DFT results

With r2SCAN with a full core hole, we obtain for an O atom (neighbours Zn at 1.99 Å (which has 4 O), In at 2.01 Å (5 O), In at 2.18 Å (6 O); 3.32 Å from the defect) at an O vacancy (charge 0; the missing O was bonded to 1 In and 3 Zn; nearest metals Zn at 1.6 Å, In at 1.7 Å, Zn at 1.8 Å, Zn at 2.8 Å and Zn at 3.3 Å) in amorphous InGaZnO4 (1 eV broadening, energy scale calibrated to ZnO's measured peak) (remark: not checked against measurements; a learned potential made the glass; includes a lasting rearrangement of the glass) a peak cross-section of the O K-edge absorption (1st of 4 peaks) of 1.09 Mb, a peak cross-section of the O K-edge absorption (2nd of 4 peaks) of 0.64 Mb, a peak cross-section of the O K-edge absorption (3rd of 4 peaks) of 0.65 Mb and a peak cross-section of the O K-edge absorption (4th of 4 peaks) of 0.55 Mb.